{"formula": "tetragonal AlMo4", "sg": "I4/m", "xc": "r2SCAN", "crystal density [g cm⁻³]": 8.847, "average nearest-neighbor distance ⟨dNN⟩ [Å]": 2.663, "a-axis lattice constant [Å]": 6.981, "unit-cell parameter c [Å]": 3.165, "average distance from the Mo site to its 14 nearest neighbors [Å]": 2.896}
{"formula": "rhombohedral Hg5S2Se2Te", "sg": "R3m", "xc": "r2SCAN", "crystal density [g cm⁻³]": 7.679, "average nearest-neighbor distance ⟨dNN⟩ [Å]": 2.627, "a-axis lattice constant [Å]": 4.351, "unit-cell parameter c [Å]": 53.52, "average distance from the Hg site to its 4 nearest neighbors [Å]": 2.672}
{"formula": "BeCu2SnTe4", "sg": "I-42m", "xc": "r2SCAN", "crystal density [g cm⁻³]": 5.878, "average nearest-neighbor distance ⟨dNN⟩ [Å]": 2.542, "a-axis lattice constant [Å]": 5.986, "unit-cell parameter c [Å]": 12.07, "average distance from the Te site to its 4 nearest neighbors [Å]": 2.605}
{"formula": "CdAu2Sn", "sg": "Pm", "xc": "r2SCAN", "crystal density [g cm⁻³]": 12.38, "average nearest-neighbor distance ⟨dNN⟩ [Å]": 2.816, "a-axis lattice constant [Å]": 3.654, "b-axis lattice constant [Å]": 4.271, "unit-cell parameter c [Å]": 5.661, "β angle of the conventional unit cell [degrees]": 108.4}
{"formula": "orthorhombic KAlH2", "sg": "Cmcm", "xc": "HSE06", "crystal density [g cm⁻³]": 1.446, "average nearest-neighbor distance ⟨dNN⟩ [Å]": 1.944, "a-axis lattice constant [Å]": 5.464, "b-axis lattice constant [Å]": 12.27, "unit-cell parameter c [Å]": 4.664, "average distance from the K site to its 6 nearest neighbors [Å]": 2.776}
{"formula": "tetragonal YAuInGa4", "sg": "P4/mmm", "xc": "r2SCAN", "crystal density [g cm⁻³]": 7.987, "average nearest-neighbor distance ⟨dNN⟩ [Å]": 2.775, "a-axis lattice constant [Å]": 4.553, "unit-cell parameter c [Å]": 6.817, "average distance from the Au site to its 8 nearest neighbors [Å]": 2.668}
{"formula": "SrO2", "sg": "Immm", "xc": "HSE06", "crystal density [g cm⁻³]": 4.349, "average nearest-neighbor distance ⟨dNN⟩ [Å]": 1.832, "a-axis lattice constant [Å]": 4.201, "b-axis lattice constant [Å]": 4.444, "unit-cell parameter c [Å]": 4.893, "average distance from the Sr site to its 8 nearest neighbors [Å]": 2.564, "measured": "SrO2 (tetragonal, I4/mmm): density 4.71 g/cm³ (X-ray density)"}
{"formula": "orthorhombic HgZnSSe", "sg": "Pmm2", "xc": "r2SCAN", "crystal density [g cm⁻³]": 6.468, "average nearest-neighbor distance ⟨dNN⟩ [Å]": 2.439, "a-axis lattice constant [Å]": 4.034, "b-axis lattice constant [Å]": 4.090, "unit-cell parameter c [Å]": 5.867, "average distance from the Hg site to its 4 nearest neighbors [Å]": 2.608}
{"formula": "V3Rh", "sg": "Pm-3n", "xc": "r2SCAN", "crystal density [g cm⁻³]": 7.942, "average nearest-neighbor distance ⟨dNN⟩ [Å]": 2.443, "a-axis lattice constant [Å]": 4.747, "average distance from the Rh site to its 12 nearest neighbors [Å]": 2.653, "measured": "a = 4.779 Å (A15)"}
{"formula": "Ir2Pt", "sg": "Immm", "xc": "r2SCAN", "crystal density [g cm⁻³]": 22.05, "average nearest-neighbor distance ⟨dNN⟩ [Å]": 2.713, "a-axis lattice constant [Å]": 2.753, "b-axis lattice constant [Å]": 3.861, "unit-cell parameter c [Å]": 8.211, "average distance from the Pt site to its 12 nearest neighbors [Å]": 2.744}
{"formula": "monoclinic NbAl", "sg": "C2/m", "xc": "r2SCAN", "crystal density [g cm⁻³]": 5.969, "average nearest-neighbor distance ⟨dNN⟩ [Å]": 2.815, "average distance from Nb to its 12 nearest neighbors [Å]": 2.876}
{"formula": "tetragonal Au2CuAgIn8", "sg": "I4/mmm", "xc": "r2SCAN", "crystal density [g cm⁻³]": 8.941, "average nearest-neighbor distance ⟨dNN⟩ [Å]": 2.771, "a-axis lattice constant [Å]": 6.494, "unit-cell parameter c [Å]": 13.07, "average distance from Cu to its 8 nearest neighbors [Å]": 2.747, "average distance from Ag to its 8 nearest neighbors [Å]": 2.846}
{"formula": "CaYPdAg", "sg": "F-43m", "xc": "r2SCAN", "crystal density [g cm⁻³]": 6.304, "average nearest-neighbor distance ⟨dNN⟩ [Å]": 3.085, "a-axis lattice constant [Å]": 7.125, "average distance from the Pd site to its 8 nearest neighbors [Å]": 3.085}
{"formula": "tetragonal AlSc3Ru2", "sg": "P4/mmm", "xc": "r2SCAN", "crystal density [g cm⁻³]": 5.787, "average nearest-neighbor distance ⟨dNN⟩ [Å]": 2.773, "a-axis lattice constant [Å]": 3.264, "unit-cell parameter c [Å]": 9.805, "average distance from the Al site to its 12 nearest neighbors [Å]": 3.057}
{"formula": "KYSeTe", "sg": "R3m", "xc": "r2SCAN", "crystal density [g cm⁻³]": 4.305, "average nearest-neighbor distance ⟨dNN⟩ [Å]": 3.065, "a-axis lattice constant [Å]": 4.338, "unit-cell parameter c [Å]": 23.75, "average distance from the K site to its 6 nearest neighbors [Å]": 3.410}
{"formula": "tetragonal AgAu5In2", "sg": "I4/mmm", "xc": "r2SCAN", "crystal density [g cm⁻³]": 14.90, "average nearest-neighbor distance ⟨dNN⟩ [Å]": 2.921, "a-axis lattice constant [Å]": 6.138, "unit-cell parameter c [Å]": 7.821, "average distance from Ag to its 12 nearest neighbors [Å]": 2.970, "average distance from Au to its 12 nearest neighbors [Å]": 2.970}
{"formula": "tetragonal HfTiAgCu", "sg": "P4mm", "xc": "r2SCAN", "crystal density [g cm⁻³]": 9.856, "average nearest-neighbor distance ⟨dNN⟩ [Å]": 2.742, "a-axis lattice constant [Å]": 3.276, "unit-cell parameter c [Å]": 6.244, "average distance from the Ag site to its 14 nearest neighbors [Å]": 2.952}
{"formula": "tetragonal TaRh3Zn2", "sg": "P4/mmm", "xc": "r2SCAN", "crystal density [g cm⁻³]": 11.99, "average nearest-neighbor distance ⟨dNN⟩ [Å]": 2.629, "a-axis lattice constant [Å]": 3.136, "unit-cell parameter c [Å]": 8.734, "average distance from the Rh site to its first coordination shell [Å]": 2.813}
{"formula": "NaPbIrH6", "sg": "P3m1", "xc": "r2SCAN", "crystal density [g cm⁻³]": 6.708, "average nearest-neighbor distance ⟨dNN⟩ [Å]": 1.848, "a-axis lattice constant [Å]": 4.957, "unit-cell parameter c [Å]": 4.984, "average distance from the Na site to its 9 nearest neighbors [Å]": 2.489}
{"formula": "tetragonal CaLa2Ga", "sg": "P4mm", "xc": "r2SCAN", "crystal density [g cm⁻³]": 4.929, "average nearest-neighbor distance ⟨dNN⟩ [Å]": 3.298, "a-axis lattice constant [Å]": 3.644, "unit-cell parameter c [Å]": 9.834, "average distance from the Ga site to its 8 nearest neighbors [Å]": 3.190}
{"formula": "VTaC2", "sg": "P4mm", "xc": "r2SCAN", "crystal density [g cm⁻³]": 10.42, "average nearest-neighbor distance ⟨dNN⟩ [Å]": 2.096, "a-axis lattice constant [Å]": 3.065, "unit-cell parameter c [Å]": 13.02, "average distance from the V site to its 6 nearest neighbors [Å]": 2.156}
{"formula": "Ba2ZnWO6", "sg": "Fm-3m", "case": "+3.6% biaxial strain in the (110) plane", "xc": "HSE06", "crystal density [g cm⁻³]": 7.336, "average nearest-neighbor distance ⟨dNN⟩ [Å]": 2.129, "d_min(O–first shell) [Å]": 1.929, "distance from oxygen to the furthest atom in its first coordination sphere [Å]": 2.275, "ε⊥ (normal to the (110) plane) [%]": -2.351}
{"formula": "cinnabar-type HgSe", "sg": "P3221", "xc": "PBEsol", "crystal density [g cm⁻³]": 9.170, "average nearest-neighbor distance ⟨dNN⟩ [Å]": 2.538, "a-axis lattice constant [Å]": 4.258, "unit-cell parameter c [Å]": 9.672, "average distance from the Se site to its 2 nearest neighbors [Å]": 2.538, "measured": "HgSe (tiemannite, F-43m): density 8.24 g/cm³ (calculated from X-ray cell)"}
{"formula": "half-Heusler ZrRhBi", "case": "(001) biaxial strain, ε = +2%", "xc": "r2SCAN", "crystal density [g cm⁻³]": 9.954, "average nearest-neighbor distance ⟨dNN⟩ [Å]": 2.796, "d_min(Rh–first shell) [Å]": 2.796, "distance from rhodium to the furthest atom in its first coordination sphere [Å]": 2.796, "ε⊥ (normal to the (001) plane) [%]": -1.663}